DFT results

r²SCAN+rVV10 predicts that an isolated slab with 4 metal-atom layers built from bulk ferroelectric Pca21 HfO2 in the (101) orientation (polarization along c, 1 F⁻ adsorbed on the positive surface and 1 O replaced by F on the negative surface per 36 Å² cell) (remark: not checked against measurements; the k-mesh can miss a band edge) has an ionization energy at the positive polar face of 6.84 eV, an ionization energy of the negative polar surface of 7.53 eV, a χ (P⁺ surface) of 2.53 eV, an electron affinity (negative polarization face) of 3.22 eV and a calculated energy band gap (counting any surface states) of 4.3 eV.
a collision-limit estimate on PBE0-D3(BJ) predicts that the gas-phase reaction [Ca(OiPr)2]2 → 2 Ca(OiPr)2 (remark: not checked against measurements) has a maximum possible log10 k∞ at 200 °C, k∞ in s⁻¹ of -5.4, a maximum possible log10 k∞ at 300 °C, k∞ in s⁻¹ of -0.5 and a maximum possible log10 k∞ at 400 °C, k∞ in s⁻¹ of 2.8.